Calculated properties

h-boron nitride, B-site Mn (Mn_{B}); HSE06 (remark: this method missed its lab check on levels); ZPL energy for hole capture by the -1 charge state 3.31 eV; E_rel (h⁺ capture at q = -1) 0.49 eV; average phonon energy for hole capture in charge state -1 119 meV; lower bound on the HR factor for hole capture at charge -1 4.1; ΔEb (classical, nonradiative hole capture, q = -1) 4.09 eV; free-to-bound emission peak (radiative hole capture, initial q = -1) 2.82 eV
2H-MoS2 (space group P63/mmc), Mn on Mo's site; r2SCAN+rVV10 with HSE06 band edges (remark: this method missed its lab check on levels); ZPL energy for hole capture by the -1 charge state 0.85 eV; E_rel (h⁺ capture at q = -1) 0.08 eV; free-to-bound emission linewidth at 300 K (hole capture in charge state -1) 0.15 eV
monoclinic hafnium(IV) oxide, O-site F (F_{O}), 4e site, 3 Hf + 1 O neighbors, mean distance 2.19 Å; DD-RSH-CAM (remark: a charge may not be stable; this method missed its lab check on levels); ZPL energy for hole capture by the 0 charge state 6.28 eV; E_rel (h⁺ capture at q = 0) 1.09 eV; average phonon energy for hole capture in charge state 0 66 meV; lower bound on the HR factor for hole capture at charge 0 16.6; ΔEb (classical, nonradiative hole capture, q = 0) 6.17 eV; free-to-bound emission peak (radiative hole capture, initial q = 0) 5.19 eV
orthorhombic lead(II) zirconate, Pb-site Cd (Cd_{Pb}), Wyckoff position 4h, coordinated by 8 O at 2.73 Å on average; r2SCAN with HSE06 band edges (remark: may be too deep); ZPL energy for hole capture by the -2 charge state 2.90 eV; E_rel (h⁺ capture at q = -2) 1.08 eV; average phonon energy for hole capture in charge state -2 38 meV; lower bound on the HR factor for hole capture at charge -2 28.6; ΔEb (classical, nonradiative hole capture, q = -2) 0.78 eV; free-to-bound emission linewidth at 300 K (hole capture in charge state -2) 0.60 eV
α-aluminum(III) oxide, Mn interstitial defect (Mn_{i}); DD-RSH-CAM (remark: a lower state may be missing; this method missed its lab check on levels); ZPL energy for hole capture by the +1 charge state 7.03 eV; E_rel (h⁺ capture at q = +1) 1.57 eV; average phonon energy for hole capture in charge state +1 84 meV; lower bound on the HR factor for hole capture at charge +1 18.7; ΔEb (classical, nonradiative hole capture, q = +1) 4.74 eV; free-to-bound emission peak (radiative hole capture, initial q = +1) 5.46 eV
β-Si3N4 (space group P63/m), interstitial Mg; r2SCAN with HSE06 band edges (remark: a lower state may be missing); ZPL energy for hole capture by the +1 charge state 4.31 eV; E_rel (h⁺ capture at q = +1) 0.80 eV; average phonon energy for hole capture in charge state +1 74 meV; lower bound on the HR factor for hole capture at charge +1 10.8; ΔEb (classical, nonradiative hole capture, q = +1) 3.83 eV; free-to-bound emission linewidth at 300 K (hole capture in charge state +1) 0.61 eV
zinc-blende aluminium antimonide, Ru interstitial defect (Ru_{i}); r2SCAN+rVV10 with HSE06 band edges (remark: a lower state may be missing); ZPL energy for electron capture by the +1 charge state 1.35 eV; Franck-Condon shift dFC for capture of an electron by a center of charge +1 0.17 eV; average phonon energy ⟨ħω⟩ for electron trapping at a defect of charge +1 22 meV; lower bound on the electron–phonon coupling strength (Huang–Rhys S) for electron capture at defect charge +1 7.9; classical CC-diagram barrier to nonradiative electron trapping by a defect of charge +1 2.02 eV; emission FWHM at 300 K for electron capture in charge state +1 0.23 eV
B-diniobium pentoxide (space group C2/c), Cl interstitial defect (Cl_{i}); r2SCAN with HSE06 band edges (remark: a lower state may be missing); ZPL energy for hole capture by the -1 charge state 2.25 eV; E_rel (h⁺ capture at q = -1) 1.15 eV; average phonon energy for hole capture in charge state -1 34 meV; ΔEb (classical, nonradiative hole capture, q = -1) 0.26 eV; free-to-bound emission linewidth at 300 K (hole capture in charge state -1) 0.61 eV
magnesium aluminium oxide spinel (space group Fd-3m), N interstitial defect (N_{i}); HSE06 (remark: a lower state may be missing; this method missed its lab check on levels); ZPL energy for hole capture by the -1 charge state 3.76 eV; E_rel (h⁺ capture at q = -1) 1.75 eV; average phonon energy for hole capture in charge state -1 86 meV; lower bound on the HR factor for hole capture at charge -1 20.2; ΔEb (classical, nonradiative hole capture, q = -1) 0.58 eV; free-to-bound emission peak (radiative hole capture, initial q = -1) 2.01 eV
4H-carborundum (space group P63mc), C-site Na (Na_{C}), 2b site, CN = 4 (Si), d_avg = 1.88 Å; r2SCAN with HSE06 band edges (remark: a lower state may be missing); ZPL energy for hole capture by the +1 charge state 1.71 eV; E_rel (h⁺ capture at q = +1) 0.39 eV; average phonon energy for hole capture in charge state +1 57 meV; ΔEb (classical, nonradiative hole capture, q = +1) 1.11 eV; free-to-bound emission linewidth at 300 K (hole capture in charge state +1) 0.39 eV
rhombohedral yttrium oxide fluoride (space group R-3m), Y-site As (As_{Y}); r2SCAN with HSE06 band edges; ZPL energy for electron capture by the +2 charge state 3.96 eV; Franck-Condon shift dFC for capture of an electron by a center of charge +2 2.32 eV; average phonon energy ⟨ħω⟩ for electron trapping at a defect of charge +2 63 meV; lower bound on the electron–phonon coupling strength (Huang–Rhys S) for electron capture at defect charge +2 36.5; classical CC-diagram barrier to nonradiative electron trapping by a defect of charge +2 0.29 eV; emission FWHM at 300 K for electron capture in charge state +2 0.98 eV
rhombohedral aluminium trifluoride, Al-site Ta (Ta_{Al}); DD-RSH-CAM; ZPL energy for electron capture by the +2 charge state 8.15 eV; Franck-Condon shift dFC for capture of an electron by a center of charge +2 1.77 eV; average phonon energy ⟨ħω⟩ for electron trapping at a defect of charge +2 92 meV; lower bound on the electron–phonon coupling strength (Huang–Rhys S) for electron capture at defect charge +2 19.1; classical CC-diagram barrier to nonradiative electron trapping by a defect of charge +2 5.75 eV; emission maximum assuming radiative electron capture by a center of charge +2 6.38 eV
calcium difluoride (space group Fm-3m), Ca-site W (W_{Ca}); HSE06; ZPL energy for hole capture by the +1 charge state 5.77 eV; E_rel (h⁺ capture at q = +1) 2.72 eV; average phonon energy for hole capture in charge state +1 38 meV; lower bound on the HR factor for hole capture at charge +1 71.9; ΔEb (classical, nonradiative hole capture, q = +1) 0.85 eV; free-to-bound emission peak (radiative hole capture, initial q = +1) 3.05 eV
wurtzite AlN (space group P63mc), P on N's site; r2SCAN with HSE06 band edges; ZPL energy for electron capture by the +1 charge state 4.45 eV; Franck-Condon shift dFC for capture of an electron by a center of charge +1 0.70 eV; average phonon energy ⟨ħω⟩ for electron trapping at a defect of charge +1 73 meV; lower bound on the electron–phonon coupling strength (Huang–Rhys S) for electron capture at defect charge +1 9.6; classical CC-diagram barrier to nonradiative electron trapping by a defect of charge +1 5.04 eV; emission FWHM at 300 K for electron capture in charge state +1 0.56 eV
alpha-gallium sesquioxide, Ga-site Ag (Ag_{Ga}); HSE06; ZPL energy for hole capture by the -1 charge state 2.40 eV; E_rel (h⁺ capture at q = -1) 0.96 eV; average phonon energy for hole capture in charge state -1 56 meV; lower bound on the HR factor for hole capture at charge -1 17.1; ΔEb (classical, nonradiative hole capture, q = -1) 0.55 eV; free-to-bound emission peak (radiative hole capture, initial q = -1) 1.45 eV
cubic diamond (carbon), substitutional Ru impurity (Ru_{C}); r2SCAN with HSE06 band edges; ZPL energy for electron capture by the +1 charge state 4.95 eV; Franck-Condon shift dFC for capture of an electron by a center of charge +1 0.08 eV; average phonon energy ⟨ħω⟩ for electron trapping at a defect of charge +1 123 meV; lower bound on the electron–phonon coupling strength (Huang–Rhys S) for electron capture at defect charge +1 0.7; classical CC-diagram barrier to nonradiative electron trapping by a defect of charge +1 71.78 eV; emission FWHM at 300 K for electron capture in charge state +1 0.24 eV
Si2ON2 (space group Cmc21), Cu on Si's site; DD-RSH-CAM (remark: this method missed its lab check on levels); ZPL energy for electron capture by the -1 charge state 5.08 eV; Franck-Condon shift dFC for capture of an electron by a center of charge -1 0.87 eV; average phonon energy ⟨ħω⟩ for electron trapping at a defect of charge -1 115 meV; lower bound on the electron–phonon coupling strength (Huang–Rhys S) for electron capture at defect charge -1 7.6; classical CC-diagram barrier to nonradiative electron trapping by a defect of charge -1 5.07 eV; emission maximum assuming radiative electron capture by a center of charge -1 4.20 eV
Cu2O (space group Pn-3m), H on O's site; r2SCAN with HSE06 band edges (remark: this method missed its lab check on levels); ZPL energy for hole capture by the 0 charge state 1.14 eV; E_rel (h⁺ capture at q = 0) 0.17 eV; average phonon energy for hole capture in charge state 0 66 meV; ΔEb (classical, nonradiative hole capture, q = 0) 1.35 eV; free-to-bound emission linewidth at 300 K (hole capture in charge state 0) 0.27 eV
hafnium zirconate (space group Cmmm), Zr-site Zn (Zn_{Zr}); r2SCAN with HSE06 band edges; ZPL energy for electron capture by the +2 charge state 4.34 eV; Franck-Condon shift dFC for capture of an electron by a center of charge +2 3.46 eV
Al7ScN8 (space group Cm), Sc-site W (W_{Sc}), ordered phase of the alloy; HSE06; ZPL energy for electron capture by the +2 charge state 2.81 eV; Franck-Condon shift dFC for capture of an electron by a center of charge +2 0.76 eV; average phonon energy ⟨ħω⟩ for electron trapping at a defect of charge +2 94 meV; lower bound on the electron–phonon coupling strength (Huang–Rhys S) for electron capture at defect charge +2 8.1; classical CC-diagram barrier to nonradiative electron trapping by a defect of charge +2 1.37 eV; emission maximum assuming radiative electron capture by a center of charge +2 2.05 eV
2H-tungsten(IV) selenide, Mn interstitial defect (Mn_{i}); DD-RSH-CAM (remark: a lower state may be missing; this method missed its lab check on levels); ZPL energy for hole capture by the +1 charge state 0.97 eV; E_rel (h⁺ capture at q = +1) 0.02 eV; free-to-bound emission peak (radiative hole capture, initial q = +1) 0.95 eV; free-to-bound emission linewidth at 300 K (hole capture in charge state +1) 0.07 eV
Al7GaN8 (space group Cm), Ta interstitial defect (Ta_{i}), ordered phase of the alloy; DD-RSH-CAM (remark: a lower state may be missing; this method missed its lab check on levels); ZPL energy for hole capture by the +2 charge state 3.47 eV; E_rel (h⁺ capture at q = +2) 0.68 eV; average phonon energy for hole capture in charge state +2 83 meV; lower bound on the HR factor for hole capture at charge +2 8.1; ΔEb (classical, nonradiative hole capture, q = +2) 2.88 eV; free-to-bound emission peak (radiative hole capture, initial q = +2) 2.79 eV
cubic Sc2O3 (space group Ia-3), W on Sc's site, on the 8a site with 6 O neighbours at a mean 2.12 Å; HSE06; ZPL energy for electron capture by the +3 charge state 3.02 eV; Franck-Condon shift dFC for capture of an electron by a center of charge +3 1.03 eV; average phonon energy ⟨ħω⟩ for electron trapping at a defect of charge +3 86 meV; lower bound on the electron–phonon coupling strength (Huang–Rhys S) for electron capture at defect charge +3 12.1; classical CC-diagram barrier to nonradiative electron trapping by a defect of charge +3 0.95 eV; emission maximum assuming radiative electron capture by a center of charge +3 1.98 eV
cubic gallium monoarsenide, Ga-site Re (Re_{Ga}); HSE06; ZPL energy for electron capture by the +1 charge state 1.11 eV; Franck-Condon shift dFC for capture of an electron by a center of charge +1 0.08 eV; emission maximum assuming radiative electron capture by a center of charge +1 1.03 eV; emission FWHM at 300 K for electron capture in charge state +1 0.15 eV
wurtzite cadmium(II) selenide (space group P63mc), Cd-site Cr (Cr_{Cd}); r2SCAN+rVV10 with HSE06 band edges (remark: this method missed its lab check on levels); ZPL energy for electron capture by the +1 charge state 0.83 eV; Franck-Condon shift dFC for capture of an electron by a center of charge +1 0.29 eV; average phonon energy ⟨ħω⟩ for electron trapping at a defect of charge +1 21 meV; lower bound on the electron–phonon coupling strength (Huang–Rhys S) for electron capture at defect charge +1 14.2; classical CC-diagram barrier to nonradiative electron trapping by a defect of charge +1 0.25 eV; emission FWHM at 300 K for electron capture in charge state +1 0.30 eV
tetragonal PbTiO3 (space group P4mm), interstitial Zn; HSE06 (remark: a lower state may be missing; this method missed its lab check on levels); ZPL energy for hole capture by the +1 charge state 2.69 eV; E_rel (h⁺ capture at q = +1) 0.93 eV; average phonon energy for hole capture in charge state +1 80 meV; lower bound on the HR factor for hole capture at charge +1 11.6; ΔEb (classical, nonradiative hole capture, q = +1) 0.84 eV; free-to-bound emission peak (radiative hole capture, initial q = +1) 1.76 eV
Al7InN8 (space group Cm), Cr interstitial defect (Cr_{i}), ordered phase of the alloy; DD-RSH-CAM (remark: a lower state may be missing; this method missed its lab check on levels); ZPL energy for electron capture by the +3 charge state 3.11 eV; Franck-Condon shift dFC for capture of an electron by a center of charge +3 1.11 eV; average phonon energy ⟨ħω⟩ for electron trapping at a defect of charge +3 75 meV; lower bound on the electron–phonon coupling strength (Huang–Rhys S) for electron capture at defect charge +3 14.7; classical CC-diagram barrier to nonradiative electron trapping by a defect of charge +3 0.91 eV; emission maximum assuming radiative electron capture by a center of charge +3 2.00 eV
2H-molybdenum(IV) selenide, Se-site Br (Br_{Se}); r2SCAN+rVV10 with HSE06 band edges (remark: this method missed its lab check on levels); ZPL energy for hole capture by the 0 charge state 1.05 eV; E_rel (h⁺ capture at q = 0) 0.10 eV; average phonon energy for hole capture in charge state 0 26 meV; lower bound on the HR factor for hole capture at charge 0 3.8; ΔEb (classical, nonradiative hole capture, q = 0) 2.24 eV; free-to-bound emission linewidth at 300 K (hole capture in charge state 0) 0.18 eV
tetragonal BaTiO3 (space group P4mm), interstitial Mo; HSE06 (remark: the perfect host is probably unstable at 0 K; a lower state may be missing; this method missed its lab check on levels); ZPL energy for hole capture by the +4 charge state 1.81 eV; E_rel (h⁺ capture at q = +4) 1.24 eV; average phonon energy for hole capture in charge state +4 75 meV; ΔEb (classical, nonradiative hole capture, q = +4) 0.07 eV
GeSi3 (space group P-4m2), interstitial C, an ordered alloy; DD-RSH-CAM (remark: a lower state may be missing; this method missed its lab check on levels); ZPL energy for electron capture by the +1 charge state 0.71 eV; Franck-Condon shift dFC for capture of an electron by a center of charge +1 0.10 eV; average phonon energy ⟨ħω⟩ for electron trapping at a defect of charge +1 55 meV; lower bound on the electron–phonon coupling strength (Huang–Rhys S) for electron capture at defect charge +1 1.8; classical CC-diagram barrier to nonradiative electron trapping by a defect of charge +1 0.96 eV; emission maximum assuming radiative electron capture by a center of charge +1 0.61 eV
IGZO (space group R3m), Zn-site Mn (Mn_{Zn}); r2SCAN with HSE06 band edges (remark: this method missed its lab check on levels); ZPL energy for electron capture by the +2 charge state 1.80 eV; Franck-Condon shift dFC for capture of an electron by a center of charge +2 1.05 eV; average phonon energy ⟨ħω⟩ for electron trapping at a defect of charge +2 68 meV; lower bound on the electron–phonon coupling strength (Huang–Rhys S) for electron capture at defect charge +2 15.6; classical CC-diagram barrier to nonradiative electron trapping by a defect of charge +2 0.13 eV; emission FWHM at 300 K for electron capture in charge state +2 0.68 eV
CuAu-ordered GaAlAs2 (space group P-4m2), Au on Ga's site, an ordered alloy; DD-RSH-CAM; ZPL energy for electron capture by the -1 charge state 1.02 eV; Franck-Condon shift dFC for capture of an electron by a center of charge -1 0.13 eV; average phonon energy ⟨ħω⟩ for electron trapping at a defect of charge -1 32 meV; lower bound on the electron–phonon coupling strength (Huang–Rhys S) for electron capture at defect charge -1 4.2; classical CC-diagram barrier to nonradiative electron trapping by a defect of charge -1 1.45 eV; emission maximum assuming radiative electron capture by a center of charge -1 0.88 eV